{"compound": "CaAuZn3", "system": "(100) film, about 8 Å thick, with Cu for the outermost Au", "method": "GGA-PBEsol", "theoretical band gap [eV]": 0.00}
{"compound": "Ca₂Cr₃O₈", "space_group": "C2/m", "system": "(110) face, film thickness 15.3 Å", "method": "PET-OMat-S (machine-learned potential)", "γ_surf [J/m²]": 0.75}
{"compound": "ZnLuAlSeTe₃", "space_group": "P1", "method": "r²SCAN", "average volume per atom [Å^3/atom]": 32.5}
{"compound": "Zr₄NiGe", "space_group": "I422", "system": "(100) face, film thickness 13.0 Å", "method": "r²SCAN", "mean nearest-neighbor separation [angstrom]": 2.714, "film thickness t from the outermost nuclear positions [angstrom]": 11.52, "smallest interatomic separation [angstrom]": 2.613}
{"compound": "SrYO", "space_group": "C2/m", "system": "(001) surface, 7.8 Å film", "method": "r2SCAN+D3(BJ)-ATM", "electronic density of states near the Fermi level (within about 0.2 eV) [states/eV per atom]": 0.743}
{"compound": "Zn₆AgTi₇O₂₁", "space_group": "P1", "system": "middle pair", "method": "r²SCAN", "M_tot per cell [μ_B]": 2, "largest local magnetic moment (spin contribution) [μ_B]": 0.706, "E(pair) − E(isolated defects) [eV]": -0.299}
{"compound": "Fe2CoNi3", "space_group": "Cmmm", "system": "(010) surface, 5.2 Å film", "method": "GGA-PBEsol", "γ_surf [J/m²]": 2.74}
{"compound": "RhNbO4", "space_group": "P2/c", "method": "r²SCAN", "theoretical Eg (direct) [eV]": 0.906}
{"compound": "CsKS", "space_group": "P4/nmm", "system": "(100) face, film thickness 7.6 Å", "method": "MVS", "E_vac − E_CBM [eV]": 0.54}
{"compound": "WAu₅Pd₂", "space_group": "Fmmm", "method": "GGA-PBEsol", "theoretical band gap [eV]": 0.00}
{"compound": "Rh₂ZnGe", "space_group": "Fm3̄m", "system": "(110) face, film thickness 4.2 Å", "method": "r2SCAN+D3(BJ)-ATM", "electronic density of states near the Fermi level (within about 0.2 eV) [states/eV per atom]": 0.512}
{"compound": "TaNbNiSi₂", "space_group": "Cm", "method": "HSE", "Debye temperature ΘD from the average sound velocity [K]": 535.6}